| crystal | symmetry | method | remark | result |
|---|---|---|---|---|
| La2SSe2 | Immm | HSE12 | - | calculated minimum direct band gap 2.640 eV |
| Cd3MgSe3Te | P3m1 | DFT-r2SCAN | - | hole effective mass mh* harmonically averaged over directions 0.419 m_0 |
| InSc2Zr | P4/mmm | DFT-HSE06 | - | calculated energy gap 0.00 eV |
| ZnTaF6 | P312 | DFT-r2SCAN | doubtful: a missing or small moment may come from starting with too little spin, or none; without LO-TO splitting | highest phonon wavenumber at q = 0 (without LO–TO splitting) 599 cm⁻¹ |
| Ag2CuNi9 | C2/m | MACE-MPA-0 (machine-learned potential) | - | formation energy from the elements 0.15 eV atom⁻¹ |
| NaTe | P-1 | DFT-r2SCAN | - | average volume per atom 35.6 Å³/atom |
| Na2O6TeTi | R3 | M05 | - | calculated energy gap 5.44 eV |
| Ga3PdSr2 | P-6m2 | DFT-HSE06 | - | average volume per atom 25.3 Å³/atom |